{"formula": "Zr5Si4", "sg": "P63/mcm", "xc": "r2SCAN meta-GGA", "formation energy [eV per atom]": -0.9, "measured": "Zr5Si4 (P41212): formation enthalpy -195.3 kcal/mol (298 K)"}
{"formula": "Fe7Ge4", "sg": "Cmcm, no. 63", "xc": "r2SCAN meta-GGA", "formation energy [eV per atom]": 0.0}
{"formula": "Sc2Ni2O7", "sg": "Fd-3m, no. 227", "xc": "r2SCAN+U", "formation energy [eV per atom]": -2.2}
{"formula": "Mg2BiLi3O6", "sg": "C2/m, no. 12", "xc": "r2SCAN+rVV10", "formation energy [eV per atom]": -2.2}